With r2SCAN on HSE06 geometries, we obtain for an O–Ti defect pair (O_N–Ti_Al) in wurtzite aluminium nitride (P63mc, #186) (charge +1, spin 1/2, about Cs symmetry, nucleus: Al with 4 N at 1.88 to 1.89 Å, 3.23 Å from the atom with the most spin) (remark: the isotropic part lacks core polarization) a ²⁷Al isotropic hyperfine coupling constant of 21.7 MHz and a ²⁷Al anisotropic hyperfine constant b (A∥ = a + 2b) of 1.50 MHz.
Calculations on Ta on the Al site (Ta_Al) in alpha-aluminum(III) oxide (R-3c, #167) (charge +1, spin 1/2, about C1 symmetry, nucleus: Al with 6 O at 1.85 to 1.98 Å, 3.59 Å from the atom with the most spin) with HSE06 (remark: the isotropic part lacks core polarization) yield a ²⁷Al isotropic hyperfine coupling constant of 15.4 MHz and a ²⁷Al anisotropic hyperfine constant b (A∥ = a + 2b) of 1.07 MHz.